Ru(acac)2(CO)₂* -> Ru(CH₃C(O)CHC(CH₂)O)(acac)(CO)₂* + H* on Ru(0001), O precoverage 5.0 per nm², 1.59 nm² cell, acac: acetylacetonate | RPBE//rev-vdW-DF2 (remark: any barrier to entering the layer is left out) | energy of the transition state relative to the gas-phase reactant: 1.23 eV
cleavage of CH₃CH₂I* into CH₃CHI* and H* on the (111) face of rhodium predosed with 2.5 Me-amd per square nanometre, 1.57 nm² cell, Me-amd: N,N'-dimethylacetamidinate | rev-vdW-DF2 (remark: this method missed its lab check on clean surfaces' barriers; the barrier may be too high, as the path starts above the reactants' lowest state; any barrier to entering the layer is left out) | energy of the transition state relative to the gas-phase reactant: 0.09 eV